Simulation summary

formula  space group  case  functional  remark  result
monoclinic zirconium oxide  -  vanadium interstitial migration, 5+ charge state  RPA+ on HSE06's orbitals  this method missed its lab check  activation energy for migration along [1 0 1] 2.20 eV
triclinic TaZnO3F  P-1, #2  Li-on-Zn substitution, in the growth that favours it most  r²SCAN with HSE06 band edges  further charges may be stable  ΔE_f(q = 0) with the Fermi energy at the VBM 2.28 eV; ΔE_f(q = -1) with the Fermi energy at the VBM 3.51 eV
monoclinic MoSr3N4 (100) surface  C2/c, #15  N termination above N and Sr, from the bulk band edges  HSE06  -  electron affinity (EA) 1.89 eV
monoclinic rubidium indium diphosphate (110) surface  P2_1/c, #14  O termination above half a layer of Rb2O2 and Rb  r²SCAN  -  position of filled surface states above the valence band edge 0.81 eV; depth of empty surface states below the conduction band minimum 0.37 eV; isotropic surface stress f (tensile positive) 0.8 N/m
Fe3Ga4  C2/m  (001) surface, ending in 2 Ga over Fe  r²SCAN  -  WF 4.53 eV
rhombohedral ZrHSeBr  R3m, #160  -  r²SCAN+rVV10  -  ΔH_f -1.33 eV per atom
2H-germanium  -  substitutional Ga impurity, in the growth that favours it most  r²SCAN with HSE06 band edges  -  ΔE_f(q = 0) with the Fermi energy at the VBM -0.04 eV; ΔE_f(q = -1) with the Fermi energy at the VBM -0.02 eV
CdCN2  R-3m  neutral C vacancy, C-rich  r²SCAN  -  E_f 2.98 eV
BaYAgO3  P21/m  (10-1) surface, ending in O over YO, from the bulk band edges  HSE06  -  electron affinity (EA) 1.22 eV
orthorhombic Ta2Mn3S8 (110) surface  Pbam, #55  Mn termination above S, S and Ta  r²SCAN  -  isotropic surface stress f (tensile positive) 0.0 N/m
luzonite-type Ga3InP4 (210) surface  P-43m, #215  half a layer of Ga termination above P  r²SCAN  -  surface energy 1.14 J/m2
NbV2Te6  C2/m  -  r²SCAN+rVV10  -  exfoliation energy (E_exf) 24.9 meV/Å^2; per-atom exfoliation energy 99 meV per atom; single-layer electronic density of states at the Fermi energy 0.37 per eV per atom; work function of the layer 5.05 eV; layer thickness between outermost atomic planes 3.74 Å